Computed values

With r2SCAN+rVV10, we obtain for the reaction Si-H + HCl → Si-Cl + H2 of one molecule with one Si-H bond in hydrogenated amorphous silicon carbide (a-SiC:H, 42 at.% H, Si40C44H60 cell) (at one 1.49 Å bond picked for a low transition state and for a low product, with the attacked Si bonded to 1 H and 3 C, and the leaving H to 1 Si, in the product) (remark: the glass is a bond-switching model) a Bader charge of the attacked Si of 2.79 e and a Bader charge of the molecule's Cl of -0.78 e.
Calculations on the reaction Si-O + HF → Si-F + H-O of one molecule with one Si-O bond in Si30C10O55H30 supercell representing OSG (SiCOH) with 1 terminal methyl per 3 Si (at one 1.63 Å bond picked for a low product, with the attacked Si bonded to 3 O and 1 C, and the leaving O to 2 Si at an angle of 151° to the bond, in the product) with r2SCAN+rVV10 (remark: the glass is a bond-switching model) yield a Bader charge of the attacked Si of 3.15 e, a Bader charge of the leaving O of -1.47 e, a Bader charge of the molecule's F of -0.86 e and a Bader charge of the transferred H of 0.66 e.
With r2SCAN+rVV10, we obtain for the reaction Si-C + H2 → Si-H + H-C of one molecule with one Si-C bond in a-SiCN:H with 39 at.% H (modeled as Si36N22C28H54) (at one 1.85 Å bond picked as typical, with the attacked Si bonded to 1 H, 1 N and 2 C, and the leaving C to 1 H and 3 Si at angles of 106°, 110° and 116° to the bond, at the transition state) (remark: the glass is a bond-switching model; other bonds change too) a Bader charge of the attacked Si of 2.82 e, a Bader charge of the leaving C of -1.76 e, a Bader charge of the molecule's attacking H of -0.60 e and a Bader charge of the transferred H of 0.11 e.
With r2SCAN+rVV10, we obtain for the reaction Si-O + NH3 → Si-NH2 + H-O of one molecule with one Si-O bond in porous carbon-doped oxide (SiCOH) with a methyl-to-silicon ratio of 2:3 (Si27C18O45H54 supercell) (initial state with the molecule next to one representative site: d(Si–O) = 1.63 Å, ∠Si–O–Si = 137°, attacked Si neighbors 4 O, leaving O neighbors 2 Si) (remark: the glass is a bond-switching model) a Bader charge of the attacked Si of 3.27 e, a Bader charge of the leaving O of -1.65 e, a Bader charge of the molecule's N of -1.18 e and a Bader charge of the transferred H of 0.42 e.
With r2SCAN+rVV10, we obtain for the reaction Si-O + NH3 → Si-NH2 + H-O of one molecule with one Si-O bond in Si42C10O64 model of amorphous silicon oxycarbide containing 9 at.% carbon and no hydrogen (at one 1.68 Å bond picked for a low transition state and for a low product, with the attacked Si bonded to 3 O and 1 C, and the leaving O to 2 Si at an angle of 125° to the bond, in the product) (remark: the glass is a bond-switching model) a Bader charge of the attacked Si of 3.11 e, a Bader charge of the leaving O of -1.50 e, a Bader charge of the molecule's N of -1.63 e and a Bader charge of the transferred H of 0.65 e.
Calculations on the reaction Si-N + HF → Si-F + H-N of one molecule with one Si-N bond in Si4O5N2 (amorphous) (at one 1.73 Å bond picked as typical, with the attacked Si bonded to 2 O and 2 N, and the leaving N to 3 Si at angles of 107° and 129° to the bond, at the transition state) with r2SCAN+rVV10 (remark: a learned potential made the glass; the attacked bond doesn't fully break) yield a Bader charge of the attacked Si of 3.19 e, a Bader charge of the leaving N of -2.19 e, a Bader charge of the molecule's F of -0.78 e and a Bader charge of the transferred H of 0.58 e.
Calculations on the reaction Si-N + H2S → Si-SH + H-N of one molecule with one Si-N bond in Si3N4 (amorphous) (at one 1.65 Å bond picked for a low transition state and for a low product, with the attacked Si bonded to 4 N, and the leaving N to 3 Si at angles of 118° and 132° to the bond, before the molecule comes) with r2SCAN+rVV10 (remark: a learned potential made the glass) yield a Bader charge of the attacked Si of 3.07 e and a Bader charge of the leaving N of -2.32 e.
With r2SCAN+rVV10, we obtain for the reaction Si-O + H2 → Si-H + H-O of one molecule with one Si-O bond in Si2N2O (amorphous) (at one 1.64 Å bond picked for a low transition state, with the attacked Si bonded to 1 O and 3 N, and the leaving O to 2 Si at an angle of 115° to the bond, before the molecule comes) (remark: a learned potential made the glass) a Bader charge of the attacked Si of 3.14 e and a Bader charge of the leaving O of -1.64 e.
With r2SCAN+rVV10, we obtain for the reaction Si-O + NH3 → Si-NH2 + H-O of one molecule with one Si-O bond in SiO2 (amorphous) (at one 1.65 Å bond picked for a low transition state and for a low product, with the attacked Si bonded to 4 O, and the leaving O to 2 Si at an angle of 157° to the bond, in the product) (remark: a learned potential made the glass) a Bader charge of the attacked Si of 3.23 e, a Bader charge of the leaving O of -1.51 e, a Bader charge of the molecule's N of -1.62 e and a Bader charge of the transferred H of 0.66 e.
With r2SCAN+rVV10, we obtain for the reaction Si-O + HF → Si-F + H-O of one molecule with one Si-O bond in F-doped silicon oxide (SiOF) with 7 at.% F (amorphous Si36F8O68 model) (at one 1.63 Å bond picked for a low product, with the attacked Si bonded to 4 O, and the leaving O to 2 Si at an angle of 123° to the bond, at the transition state) (remark: the glass is a bond-switching model) a Bader charge of the attacked Si of 3.27 e, a Bader charge of the leaving O of -1.56 e, a Bader charge of the molecule's F of -0.79 e and a Bader charge of the transferred H of 0.69 e.
With r2SCAN+rVV10, we obtain for the reaction Si-O + H2 → Si-H + H-O of one molecule with one Si-O bond in amorphous SiO2 with one OH group to six Si (modelled as Si36O75H6) (at one 1.62 Å bond picked as typical, with the attacked Si bonded to 4 O, and the leaving O to 2 Si at an angle of 131° to the bond, at the transition state) (remark: the glass is a bond-switching model) a Bader charge of the attacked Si of 3.21 e, a Bader charge of the leaving O of -1.52 e, a Bader charge of the molecule's attacking H of -0.60 e and a Bader charge of the transferred H of 0.56 e.
Calculations on the reaction Si-H + NH3 → Si-NH2 + H2 of one molecule with one Si-H bond in a-SiCN:H with 21 at.% H (modeled as Si46N32C26H28) (at one 1.49 Å bond picked for a low transition state, with the attacked Si bonded to 1 H and 3 C, and the leaving H to 1 Si, at the transition state) with r2SCAN+rVV10 (remark: the glass is a bond-switching model; other bonds change too; the highest of 2 saddles) yield a Bader charge of the attacked Si of 2.78 e, a Bader charge of the leaving H of -0.69 e, a Bader charge of the molecule's N of -1.44 e and a Bader charge of the transferred H of 0.45 e.
Calculations on the reaction Si-H + H2O → Si-OH + H2 of one molecule with one Si-H bond in silicon-rich amorphous SiN:H containing 13 at.% hydrogen (modeled as Si52N56H16) (at one 1.49 Å bond picked for a low transition state and for a low product, with the attacked Si bonded to 2 H and 2 N, and the leaving H to 1 Si, before the molecule comes) with r2SCAN+rVV10 (remark: the glass is a bond-switching model) yield a Bader charge of the attacked Si of 2.90 e and a Bader charge of the leaving H of -0.68 e.
With r2SCAN+rVV10, we obtain for the reaction Si-N + HF → Si-F + H-N of one molecule with one Si-N bond in hydrogenated amorphous silicon nitride (SiN:H) with 20% H (modelled as Si44N62H26) (at one 1.86 Å bond picked for a low product, with the attacked Si bonded to 4 N, and the leaving N to 3 Si at angles of 120° and 128° to the bond, before the molecule comes) (remark: the glass is a bond-switching model) a Bader charge of the attacked Si of 3.07 e and a Bader charge of the leaving N of -2.30 e.
With r2SCAN+rVV10, we obtain for the reaction Si-O + H2O → Si-OH + H-O of one molecule with one Si-O bond in borophosphosilicate glass (Si28B6P4O75, B:P:Si = 3:2:14) (initial state with the molecule next to one representative site: d(Si–O) = 1.64 Å, ∠Si–O–Si = 128°, attacked Si neighbors 4 O, leaving O neighbors 2 Si) (remark: the glass is a bond-switching model) a Bader charge of the attacked Si of 3.28 e, a Bader charge of the leaving O of -1.63 e, a Bader charge of the molecule's O of -1.26 e and a Bader charge of the transferred H of 0.64 e.
Calculations on the reaction Si-Si + NH3 → Si-NH2 + H-Si of one molecule with one Si-Si bond in SiOₓ glass (x = 1.5, simulated as Si44O66) (at one 2.42 Å bond picked for a low transition state, with the attacked Si bonded to 2 O and 2 Si, and the leaving Si to 2 O and 2 Si at angles of 101°, 105° and 125° to the bond, with the molecule beside it, before it reacts) with r2SCAN+rVV10 (remark: the glass is a bond-switching model; other bonds change too) yield a Bader charge of the attacked Si of 1.65 e, a Bader charge of the leaving Si of 2.15 e, a Bader charge of the molecule's N of -1.30 e and a Bader charge of the transferred H of 0.46 e.
With r2SCAN+rVV10, we obtain for the reaction Si-O + NH3 → Si-NH2 + H-O of one molecule with one Si-O bond in organosilicate glass (SiCOH) with 25% of the bridging O atoms replaced by CH2 (Si32C16O48H32 supercell) (TS, one representative site with initial d(Si–O) = 1.62 Å and ∠Si–O–Si = 136°, attacked Si neighbors 4 O, leaving O neighbors 2 Si) (remark: the glass is a bond-switching model) a Bader charge of the attacked Si of 3.22 e, a Bader charge of the leaving O of -1.51 e, a Bader charge of the molecule's N of -1.51 e and a Bader charge of the transferred H of 0.59 e.
With r2SCAN+rVV10, we obtain for the reaction Si-O + NH3 → Si-NH2 + H-O of one molecule with one Si-O bond in methyl-terminated OSG (SiCOH) with Me/Si = 1.0 (Si22C22O33H66 cell) (at the TS for a typical Si–O bond with length 1.63 Å and Si–O–Si angle 133°, attacked Si having 3 O and 1 C neighbors, leaving O having 2 Si) (remark: the glass is a bond-switching model) a Bader charge of the attacked Si of 3.13 e, a Bader charge of the leaving O of -1.55 e, a Bader charge of the molecule's N of -1.51 e and a Bader charge of the transferred H of 0.56 e.
With r2SCAN+rVV10, we obtain for the reaction Si-N + HF → Si-F + H-N of one molecule with one Si-N bond in amorphous SiBCN with 8 at.% H (Si28B24N54C8H10 model) (at one 1.74 Å bond picked as typical, with the attacked Si bonded to 4 N, and the leaving N to 1 B and 2 Si at angles of 116° and 121° to the bond, before the molecule comes) (remark: the glass is a bond-switching model) a Bader charge of the attacked Si of 3.10 e and a Bader charge of the leaving N of -2.31 e.
With r2SCAN+rVV10, we obtain for the reaction Si-N + HCl → Si-Cl + H-N of one molecule with one Si-N bond in amorphous SiOCN with 11 at.% H (Si40O40N18C10H14 model) (at one 1.72 Å bond picked for a low transition state, with the attacked Si bonded to 1 O and 3 N, and the leaving N to 1 H and 2 Si at angles of 116° and 116° to the bond, at the transition state) (remark: the glass is a bond-switching model; the highest of 2 saddles; the attacked bond doesn't fully break) a Bader charge of the attacked Si of 3.14 e, a Bader charge of the leaving N of -1.99 e, a Bader charge of the molecule's Cl of -0.34 e and a Bader charge of the transferred H of 0.34 e.
Calculations on the reaction Si-O + H2 → Si-H + H-O of one molecule with one Si-O bond in P-doped amorphous SiO2 (PSG) with eight Si atoms for every P atom (simulation cell Si32P4O74) (in the product state after cleavage of one typical Si–O bond (length 1.62 Å, Si–O–Si angle 148°, Si center bound to 4 O, departing O to 2 Si)) with r2SCAN+rVV10 (remark: the glass is a bond-switching model) yield a Bader charge of the attacked Si of 3.13 e, a Bader charge of the leaving O of -1.47 e, a Bader charge of the molecule's attacking H of -0.65 e and a Bader charge of the transferred H of 0.66 e.